{"compound": "Lu5C", "space_group": "R-3m", "system": "at the lattice parameters of Sc5C", "method": "DFT-PBEsol", "lowest optical phonon frequency at Γ (imaginary shown as negative) [cm⁻¹]": 28.20}
{"compound": "Ga3AlP2As2", "space_group": "P3m1", "method": "DFT-r2SCAN", "lowest optical phonon frequency at Γ (imaginary shown as negative) [cm⁻¹]": 53.97, "average electronic part of the relative permittivity": 9.489, "long-wavelength refractive index n∞ averaged over polarisation directions": 3.080}
{"compound": "Ga5As4Sb", "space_group": "I-4m2", "method": "GFN1-xTB (tight binding)", "lowest optical phonon frequency at Γ (imaginary shown as negative) [cm⁻¹]": 31.88}
{"compound": "ZnNbF6", "space_group": "P312", "method": "DFT-r2SCAN", "lowest optical phonon frequency at Γ (imaginary shown as negative) [cm⁻¹]": 95.44}
{"compound": "Ag2Cu2TiTe4", "space_group": "I-42m", "method": "MACE-MPA-0 (machine-learned potential)", "lowest optical phonon frequency at Γ (imaginary shown as negative) [cm⁻¹]": 41.51}
{"compound": "TiCu2Al", "space_group": "F-43m", "system": "on the lattice of TiCu2Ga", "method": "SevenNet-0 (machine-learned potential)", "lowest optical phonon frequency at Γ (imaginary shown as negative) [cm⁻¹]": 128.0}
{"compound": "ordered Zn0.4Cd0.6S0.2Se0.8", "space_group": "Imm2", "system": "-0.75% (001) biaxial strain", "method": "DFT-HSE06", "lowest optical phonon frequency at Γ (imaginary shown as negative) [cm⁻¹]": 38.67}
{"compound": "Ag2CdGeSeTe3", "space_group": "Cm", "system": "+2% uniaxial strain parallel to [100]", "method": "SG4", "lowest optical phonon frequency at Γ (imaginary shown as negative) [cm⁻¹]": 23.97}
{"compound": "KBiHf2O6", "space_group": "P4mm", "method": "DFT-HSE06", "lowest optical phonon frequency at Γ (imaginary shown as negative) [cm⁻¹]": -38.46}
{"compound": "Hf2Ge", "space_group": "I4/mcm", "system": "-1% uniaxial strain along [110]", "method": "DFT-r2SCAN", "lowest optical phonon frequency at Γ (imaginary shown as negative) [cm⁻¹]": 92.83}
{"compound": "GdVO4", "space_group": "P4/nbm", "system": "-2% uniaxial strain parallel to [110]", "method": "DFT-r2SCAN", "lowest optical phonon frequency at Γ (imaginary shown as negative) [cm⁻¹]": 105.4}
{"compound": "RbLiZnTe2", "space_group": "P3m1", "method": "DFT-PBEsol", "lowest optical phonon frequency at Γ (imaginary shown as negative) [cm⁻¹]": 47.34}
{"compound": "ordered Bi2Se0.5Te2.5", "space_group": "R-3m", "system": "+0.8% uniaxial strain parallel to [1-100]", "method": "r2SCAN+rVV10", "lowest optical phonon frequency at Γ (imaginary shown as negative) [cm⁻¹]": 15.16}
{"compound": "Mg2Cd5Se7", "space_group": "R3m", "method": "DFT-PBEsol", "lowest optical phonon frequency at Γ (imaginary shown as negative) [cm⁻¹]": 18.74}
{"compound": "ordered Mg0.25Zn0.75Se0.5Te0.5", "space_group": "P3m1", "system": "(0001)-plane biaxial strain: -3.6%, cell clamped out of plane", "method": "DFT-r2SCAN", "lowest optical phonon frequency at Γ (imaginary shown as negative) [cm⁻¹]": 25.85}
{"compound": "MnRuNiAl", "space_group": "F-43m", "method": "DFT-r2SCAN", "lowest optical phonon frequency at Γ (imaginary shown as negative) [cm⁻¹]": 213.6}